Calculated properties

r²SCAN gives an O atom (neighbours Ga at 1.82 Å (which has 4 O), Zn at 1.91 Å (4 O), Ga at 1.92 Å (4 O); 2.49 Å from the defect) at interstitial H (charge -1; as H on metal; nearest metals Zn at 1.7 Å, Ga at 1.8 Å, Ga at 3.0 Å, Zn at 3.3 Å and Ga at 3.3 Å) in InGaZnO<sub>4</sub> (amorphous, quench rate = 3 K/ps) (remark: not checked against measurements; a learned potential made the glass; usually not the lowest form at this charge; includes a lasting rearrangement of the glass; without the cell's charged background, about 0.2 eV higher per unit of positive charge; with the core hole its sign may differ) an O 1s BE shift (initial state only) vs. mean O BE of the defect-free film of -0.17 eV and an initial-state O 1s core-level binding energy shift relative to the same atom in the defect-free structure of -0.55 eV.